Calculated properties

formula, space group, method, remark, excess enthalpy over a mechanical mixture of C2/m Ni2GeO6 and C2/m Pt2GeO6 [meV per atom]
PtNiGeO6, Cm, mBEEF, doubtful: it includes the strain energy of another functional's geometry, 7.808